* CoNi7 [Fm-3m], -1.5% biaxial strain in the (001) plane: LDA net magnetic moment μ 0.73 μB per atom
* trigonal Fe₂SrBa₃Se₉ [P3m1]: HSE06 (remark: not the ground state) net magnetic moment μ 0.01 μB per atom
* orthorhombic V₂SrBa₃O₈ [Amm2]: r2SCAN net magnetic moment μ 0.14 μB per atom
* tetragonal Al₃Cu₆NbTi₂ [P4/mmm]: PBEsol net magnetic moment μ 0.09 μB per atom
* hexagonal PdCo₃ [P-6m2]: r2SCAN+rVV10 net magnetic moment μ 1.46 μB per atom
* tetragonal Ni₃FeCr₂ [P4/mmm]: LDA net magnetic moment μ 0.48 μB per atom
* TmAgSe2 [P-421m]: HSE12 net magnetic moment μ 0.50 μB per atom
* NpAl2 [Fd-3m]: LDA net magnetic moment μ 1.33 μB per atom; vs lab value: saturation moment per atom 0.533 μB (0 K)